Computed values

crystal  symmetry  case  theory  result  lab value
Li3In3Mo2O12  R3  -  r2SCAN meta-GGA  static dielectric constant ε_0 32.0  -
Ca2MgGaN3  Cm  -  HSE06 hybrid DFT  calculated band-gap energy 1.89 eV  -
La2TeI2  R-3m  -  anisotropic Eliashberg theory in PBEsol  superconducting critical temperature T_c (anisotropic Migdal–Eliashberg) 0.1 K  -
Ba2MoO5  Pna2_1  -  HSE06 hybrid DFT  calculated band-gap energy 4.17 eV  -
BaPt2Ge2  I4/mmm  -  r2SCAN meta-GGA  ΔH_f -0.77 eV atom⁻¹  -
Ba4P2Te  I-42d  temperature: 300  Boltzmann equation in PET-MAD, on a structure that the potential relaxed and DFT didn't  wave-like tunneling fraction of κ_L at 300 K from the Boltzmann transport equation with a machine learning potential 14 %; four-phonon scattering fraction for heat-carrying phonons at 300 K (BTE, MLIP) 8 %; cutoff MFP giving half of the total lattice thermal conductivity at 300 K by the BTE with a machine-learned force field 20.0 nm  -
TiCuSiAs  P4/nmm  -  r2SCAN meta-GGA  ρ(300 K) 23.7 μΩ-cm  -
LaRu2In2B  P4/mmm  -  linear response in r2SCAN  electron-phonon mass enhancement parameter λ at the r2SCAN level 0.20  -
K6Cu2SnAs4  I222  -  r2SCAN meta-GGA  calculated band-gap energy 0.65 eV  -
Ca2YH2F5  P3m1  -  r2SCAN meta-GGA  pressure coefficient dν/dP of the highest optical mode at Γ 11.28 cm⁻¹ per GPa; −∂ln ω/∂ln V of the highest-frequency phonon at Γ 0.83; pressure coefficient of the highest-frequency Raman-active mode 11.28 cm⁻¹ per GPa; smallest zone-centre mode Grüneisen parameter γ_i (ω > 50 cm⁻¹) 0.70; bulk modulus under hydrostatic pressure 92 GPa; maximum zone-center phonon frequency without the nonanalytic correction 1251 1/cm  -
CsMgAlF6  Imma  temperature: 300  PET-MAD, anharmonic (SCPH), on a structure that the potential relaxed and DFT didn't  static ω_min in the supercell (SCPH, ML potential, T = 300 K) 35 1/cm; SCPH static frequency of the lowest cell-doubling phonon at 300 K with an MLIP 35 1/cm; static ω(Γ) of the lowest optical mode, if IR-active, at T = 300 K (SCPH, MLIP) 61 1/cm; anharmonicity metric σ_A (MLFF-based SCPH, T = 300 K) 0.24; MLIP-based SCPH lattice vibrational free energy at 300 K 21.4 meV atom⁻¹; minimum T with no imaginary phonon modes (SCPH + MLIP) 0.0 K  -
SrCu2GeSe4  Ama2  -  a calculation of effective masses (r2SCAN on HSE06's structure, without spin-orbit coupling)  average hole effective mass 1.08 m0; conduction-band density of states effective mass 0.98 m0; electron effective mass in the lightest direction 0.43 m0; electron effective mass in the heaviest direction 1.07 m0; interband spacing to the next-higher band at the electron band edge 0.75 eV; hole density-of-states effective mass 1.84 m0  -
KMgHg2P  P4/nmm  -  r2SCAN+rVV10  calculated band-gap energy 0.00 eV  -
titanium dioxide(B)  C2/m  -  r2SCAN meta-GGA  ε_inf 5.53; lowest optic-mode frequency ω_opt,min 126 1/cm; frequency of the highest optical mode at the Γ point (LO–TO splitting included) 1032 1/cm; maximum principal refractive index n_max 2.38; max. principal BEC of Ti 6.61 e  TiO2 (rutile, P42/mnm): electronic permittivity = 7.3 (square of refractive index)
SrSnGe  Cmcm  -  r2SCAN meta-GGA  flat-surface absorptance averaged over the solar spectrum 44 %; −ε′/ε″ (532 nm) 0.00; optical reflectivity at a wavelength of 532 nm 49 %; T_vis (daylight, 10 nm thick film) 50 %; reflectance difference between polarizations at 532 nm 37 points  -
ThAg2  P6/mmm  -  r2SCAN meta-GGA  signed spin polarisation of the current (majority +, minority −) 0.0 %  -
Zr(SCN)2S  P-1  -  r2SCAN, of the electrons alone, at long wavelengths  real part of the refractive index 2.157; double refraction 0.473  -
Na2GeS2  P21/m  -  r2SCAN meta-GGA  mass density 2.48 g/cm³; energy relative to competing phases 47 meV atom⁻¹; cohesive energy 3.37 eV atom⁻¹  -
Mg2Be2P2S  R-3m  -  r2SCAN meta-GGA  mass density 2.50 g/cm³; energy relative to competing phases 3 meV atom⁻¹; cohesive energy 3.85 eV atom⁻¹  -
lithium dititanate (Li2Ti2O5)  Ccc2  -  r2SCAN, of the electrons alone, at long wavelengths  real part of the refractive index 1.786; double refraction 0.052  -
Li2CrO3  Cmc2_1  -  r2SCAN+U  maximum magnetic moment on an individual atom 1.53 μB; J_s 0.37 T; FM stabilisation energy against the most favourable competing order 1 meV per magnetic atom  -
LiAl2SbSe2  I-4m2  -  r2SCAN+rVV10  ΔH_f -0.84 eV atom⁻¹  -
TlPb2Nb3O10  C2/m  -  r2SCAN meta-GGA  magnetization M 0.00 μB per atom  -
barium molybdate (BaMoO4)  I4_1/amd  -  r2SCAN meta-GGA  static dielectric constant ε_0 7.1  BaMoO4 (I41/a): static permittivity = 9.3 (ceramic, microwave frequency)